{"formula": "NiCuIn4", "sg": "P4/mmm", "xc": "HSE06", "remark": "without LO-TO splitting", "maximum zone-center phonon frequency (no LO-TO splitting) [cm⁻¹]": 186}
{"formula": "Pt-Pd-Li-Au compound Pt4Pd6LiAu", "sg": "I4/mmm, no. 139", "xc": "AM05", "remark": "doubtful: it includes the strain energy of another functional's geometry", "formation energy per atom [eV/atom]": -0.12}
{"formula": "Sc2O2S (scandium oxysulphide)", "sg": "P-3m1, no. 164", "xc": "LAK", "electron band mass [m_0]": 0.84}
{"formula": "Ba2Nb2O7 (barium niobium oxide)", "sg": "C2/m, no. 12", "xc": "LDA", "electron band mass [m_0]": 0.65}
{"formula": "La2NiZn", "sg": "Fm-3m", "case": "on the lattice of Y2NiZn", "xc": "r2SCAN", "⟨dNN⟩ [Å]": 3.001, "average of the 8 shortest interatomic distances from the La site [Å]": 3.001}
{"formula": "delta-Al3Ni2", "case": "+1.5% shear strain between [0001] and [11-20]", "xc": "r2SCAN", "⟨dNN⟩ [Å]": 2.416, "minimum first-shell coordination distance d_min of Ni [Å]": 2.413, "maximum distance from Ni to its first-shell neighbors [Å]": 2.725}
{"formula": "In3Al2As5 (indium aluminum arsenide)", "sg": "R3m, no. 160", "case": "at 3 GPa", "xc": "HSE06", "calculated band gap [eV]": 1.26}
{"formula": "Cu2SnS3", "sg": "Cc", "case": "at 6 GPa", "xc": "r2SCAN", "remark": "doubtful: so small a gap may close between the k-points", "calculated band gap [eV]": 0.03}